| formula | symmetry | system | method | remark | result |
|---|---|---|---|---|---|
| Cu3PS4 | P-43m | neutral S interstitial, 32-atom cell | DFT (PBEsol) | - | density of states within about 0.4 eV of the Fermi level 0.356 states/eV per atom |
| NbW4CrN6 (niobium tungsten chromium nitride) | P-6m2 | - | HSE06 hybrid DFT | not the ground state | density of states within about 0.4 eV of the Fermi level 0.347 states/eV per atom; spin polarisation near the Fermi level 2.44 %; largest spin moment on one atom 3.361 μB |
| Ca-Ga-Al compound Ca3Ga4Al2 | C2/m | neutral calcium vacancy defect (VCa) (12-fold site), 27-atom cell | DFT-LDA | - | density of states within about 0.4 eV of the Fermi level 0.390 states/eV per atom |
| W-Mo compound WMo8 | I4/mmm | - | r²SCAN+SOC | - | density of states within about 0.4 eV of the Fermi level 0.574 states/eV per atom |
| 1T-vanadium disulfide | - | vanadium-site silver (Ag_V), 1 in 9 | DFT-LDA | - | density of states within about 0.4 eV of the Fermi level 0.744 states/eV per atom; spin polarisation near the Fermi level 4.00 %; net spin moment of the cell 2.334 μB; largest spin moment on one atom 0.387 μB |
| Hf-Rh-Ga compound HfRh4Ga3 | P4/mmm | gallium-site silicon (SiGa) (site 2 of 3), 1 in 12 | r²SCAN+SOC | - | density of states within about 0.4 eV of the Fermi level 0.360 states/eV per atom |
| Pd2Sn3 | P63/mmc | Ag substituting for Pd, 1 in 12 | DFT (PBEsol) | - | density of states within about 0.4 eV of the Fermi level 0.356 states/eV per atom |
| Ta-Rh-Cu compound TaRhCu4 | F-43m | copper-site palladium (PdCu), 3.12% Pd | HSE06 hybrid DFT | - | density of states within about 0.4 eV of the Fermi level 0.239 states/eV per atom |
| Pt-Ni-Ga compound PtNi5Ga2 | I4/mmm | gallium-site lead (PbGa), 1 in 8 | r2SCAN meta-GGA | - | density of states within about 0.4 eV of the Fermi level 0.617 states/eV per atom; spin polarisation near the Fermi level -52.48 %; net spin moment of the cell 7.431 μB; largest spin moment on one atom 0.494 μB |
| Mn-Fe-Ni compound MnFe3Ni | R3m | - | HSE06 hybrid DFT | - | density of states within about 0.4 eV of the Fermi level 0.436 states/eV per atom; spin polarisation near the Fermi level -29.35 %; largest spin moment on one atom 3.471 μB |
| Sr-Mg-Y compound SrMg2Y | P4/mmm | neutral strontium vacancy defect (VSr), 32-atom cell | DFT (PBEsol) | - | density of states within about 0.4 eV of the Fermi level 0.988 states/eV per atom |
| Hf5NiSb3 | P63/mcm | neutral N interstitial, 36-atom cell | HSE12s | - | density of states within about 0.4 eV of the Fermi level 0.454 states/eV per atom |
| Y2TeSe | P63/mmc | - | OFR2 | - | density of states within about 0.4 eV of the Fermi level 0.384 states/eV per atom |
| Sc2BiSe (scandium bismuth selenide) | C2/m | - | optPBE-vdW | - | density of states within about 0.4 eV of the Fermi level 0.556 states/eV per atom |
| Ag-In compound Ag2In | P-62m | - | HSE03 | doubtful: the k-mesh, or the interpolation on it, may be too coarse | density of states within about 0.4 eV of the Fermi level 0.247 states/eV per atom |
| Ta-Nb-Au compound Ta3Nb2Au | Cmmm | - | optB88-vdW | - | density of states within about 0.4 eV of the Fermi level 0.863 states/eV per atom |